First-principles data

With r2SCAN, we obtain for monoclinic AgNa2PaS4 (P2/m) a cell volume per atom of 22.1 A^3/atom. With HSE06, we obtain for monoclinic FeNaO7V2 (C2) a computed smallest direct band-gap energy E_g,dir of 3.82 eV.